First-principles data

pristine tungsten (110) substrate, surface W atom (bonded to 10 W, and to Si of the adsorbate; 0.1 Å above the adsorbate-free surface's top heavy atom) beside the adsorbed product of the step SiH3(NiPr2) → SiH3* + NiPr2*, surface coverage 0.88 nm⁻²; r²SCAN+rVV10 (remark: the product may have lower forms); minimum W–W bond length: 2.70 Å; max. W-W bond distance: 3.19 Å; surface–adsorbate W–Si bond length: 2.63 Å